{"compound": "hexagonal Al3MnY3Ge2", "space_group": "P-62m, no. 189", "method": "DFT-HSE06", "remark": "not the ground state", "electronic DOS in a window of about ±0.4 eV centered on the Fermi energy [states/eV per atom]": 0.344, "spin polarisation in the vicinity of the Fermi level [%]": 3.95, "highest spin magnetic moment among all atomic sites [μB]": 3.780}
{"compound": "monoclinic Al8Cu4La", "space_group": "C2/m, no. 12", "system": "substitutional Cd impurity at the Al site (14-fold site), on 1 of 16 sublattice sites", "method": "DFT-HSE06", "electronic DOS in a window of about ±0.4 eV centered on the Fermi energy [states/eV per atom]": 0.212}
{"compound": "trigonal Pt2TaS2Se4", "space_group": "P3m1, no. 156", "method": "r2SCAN+rVV10", "electronic DOS in a window of about ±0.4 eV centered on the Fermi energy [states/eV per atom]": 0.243}
{"compound": "rhombohedral Ga4PtRu3", "space_group": "R-3m, no. 166", "system": "neutral Ru vacancy (14-fold site), 32 atoms/cell", "method": "DFT-PBEsol", "electronic DOS in a window of about ±0.4 eV centered on the Fermi energy [states/eV per atom]": 0.424}
{"compound": "tetragonal Au2RhY", "space_group": "I-4m2, no. 119", "system": "neutral Xe in an interstitial position, 32 atoms/cell", "method": "HISS", "remark": "doubtful: a label or description may not fit the structure that was computed", "electronic DOS in a window of about ±0.4 eV centered on the Fermi energy [states/eV per atom]": 0.276}
{"compound": "orthorhombic Ti4O", "space_group": "Pmmm, no. 47", "system": "neutral Ti vacancy (site 2 of 6), 30 atoms/cell", "method": "DFT-HSE06", "remark": "doubtful: the average over energy may be far from the value at the Fermi level itself, and can even change the other way", "electronic DOS in a window of about ±0.4 eV centered on the Fermi energy [states/eV per atom]": 0.501}
{"compound": "CaTi2O4", "space_group": "Cmcm", "system": "Mn substituting for Ti, 1 in 12", "method": "DFT-PBEsol", "electronic DOS in a window of about ±0.4 eV centered on the Fermi energy [states/eV per atom]": 0.398, "spin polarisation in the vicinity of the Fermi level [%]": -9.75, "total magnetization of the cell [μB]": 3.255, "highest spin magnetic moment among all atomic sites [μB]": 3.827}
{"compound": "Sr4CaB3PN5", "space_group": "Pm", "system": "middle pair", "method": "DFT (LDA)", "electronic DOS in a window of about ±0.4 eV centered on the Fermi energy [states/eV per atom]": 0.065}